Computed values

compound  symmetry  case  theory  remark  result
Y$_2$Pd$_2$In  P4/mbm  (110) face, Y termination above 2 In  r2SCAN  -  work function 3.45 eV
CuNi$_3$O$_4$  Cmmm  (010) face, CuNiO$_2$ termination above O, from the bulk band edges  r2SCAN+U  -  electron affinity 3.61 eV
monoclinic wolframite-type copper(II) tungstate  -  (110) face, O termination above O  r2SCAN  -  surface energy 0.65 J/m2
tungsten hemiboride (W$_2$B)  I4/mcm  (110) face, half a plane of W termination above 2 B  r2SCAN  -  work function 4.08 eV
C12H6Li2O4  P21/c  C vacancy, site 4e at 0.45 0.23 0.12, in equilibrium with the phases into which the crystal would decompose  r2SCAN+rVV10 with HSE06 band edges  -  formation energy with Fermi level at valence band top (charge +1) 1.03 eV; formation energy with Fermi level at valence band top (charge 0) 0.62 eV; formation energy with Fermi level at valence band top (charge -1) 4.75 eV
Ag$_2$CdGeTeSe$_3$  Cm  Cd monovacancy (V$_{\mathrm{Cd}}$)  r2SCAN+rVV10 with HSE06 band edges  -  transition level above valence band (0/-1) 0.30 eV; transition level below conduction band (0/-1) 0.40 eV; transition level above valence band (-1/-2) 0.31 eV; transition level below conduction band (-1/-2) 0.39 eV
cubic lanthanum(III) oxide  Ia$\bar{3}$  O-site F (F$_{\mathrm{O}}$), optimal growth conditions for forming the defect  r2SCAN with HSE06 band edges  further charges may be stable  formation energy with Fermi level in mid gap -1.44 eV
monoclinic zirconium oxide  -  pair made of Zr-site Ti and a Zr monovacancy (Ti$_{\mathrm{Zr}}$–V$_{\mathrm{Zr}}$)  r2SCAN  Ti_Zr–v_Zr can rearrange into a lower defect; v_Zr can rearrange into a lower defect  binding energy (positive if they attract) (Ti_Zr(0) + v_Zr(-4) → Ti_Zr–v_Zr(-4)) 0.50 eV